compound  space group  case  observed  functional  result
MgZn3O4  Pmm2  -0.75% biaxial strain in the (001) plane  -  DFT-PBE  softest optical mode frequency at q = 0 (negative if unstable) 90.93 1/cm
tungsten(IV) sulfide  P6_3/mmc, no. 194  -  WS2 (3R, R3m): electronic permittivity = 6.8 (along c, 77 K, derived from reflectance at 0.83 um, liquid-nitrogen temperature)  PBE+D3(BJ)  softest optical mode frequency at q = 0 (negative if unstable) 30.19 1/cm; one-third of the trace of the high-frequency dielectric tensor 11.61